Formula; Space group; Theory; Result
LaIn2Ge (lanthanum indium germanide); P4mm; DFT-r2SCAN; "plasma frequency along the a axis 4.2 eV; ωp (E ∥ c) 2.3 eV"
BaGdO2 (barium gadolinium oxide); R-3m; DFT-PBEsol; "plasma energy ħω_p per spin 2.8 eV; single-spin density of states at the Fermi energy 0.19 per eV per atom; spin-resolved e–ph coupling parameter, either spin 0.34; transport electron-phonon coupling constant for each spin channel 0.34"